Calculated properties

DFT (PBE) run on KMnS2 (C2/c), +0.8% uniaxial strain parallel to [100] finished: magnetic moment = 0.50 μB per atom
DFT-LDA run on α′-CoFe finished: magnetic moment = 2.29 μB per atom; vs experiment: saturation moment per atom = 2.5 μB (ordered CsCl type, 298 K, atomically ordered, approximate value)
DFT (PBE) run on MnFeNi6 (P4/mmm) finished: magnetic moment = 1.20 μB per atom
DFT (PBE) run on MnCoNi6 (C2/m), +1% equibiaxial strain in (001) finished: magnetic moment = 1.09 μB per atom
r2SCAN+rVV10 run on SbVCl4I4 (Pmmm) finished: magnetic moment = 0.10 μB per atom
DFT (PBE) run on CdMnBi2 (P4/nmm) finished: magnetic moment = 0.00 μB per atom
DFT-LDA run on FeCoNi2 (Pmm2), +1% axial strain along [001] at fixed cross-section finished: magnetic moment = 1.36 μB per atom
DFT (PBEsol) run on distrontium rhodate (Sr2RhO4) (I4/mmm), at 10 GPa (remark: doubtful) finished: magnetic moment = 0.10 μB per atom
DFT (PBE) run on α-cobaltous sulfate, ferromagnetic configuration finished: magnetic moment = 0.50 μB per atom
PBE+U run on FeOCl (P2/c) finished: magnetic moment = 0.00 μB per atom
r2SCAN0 run on MnBr2, sheet, +0.5% biaxial strain in its plane finished: magnetic moment = 1.67 μB per atom
r2SCAN meta-GGA run on CeLaTe6, two-dimensional structure, biaxially strained in plane by +1% (remark: doubtful) finished: magnetic moment = 0.10 μB per atom
DFT (PBE) run on LiGdOS (P4/nmm), biaxially strained by +1% in the (001) plane, cell otherwise fixed finished: magnetic moment = 1.75 μB per atom
LAK run on CoPtAl (F-43m) finished: magnetic moment = 0.75 μB per atom
DFT (PBE) run on MnCoB8 (P2/m), biaxially strained by +3% in the (001) plane, cell otherwise fixed finished: magnetic moment = 0.12 μB per atom
DFT (PBEsol) run on CdMnTe2 (Cm), -0.75% uniaxial strain parallel to [010] finished: magnetic moment = 0.00 μB per atom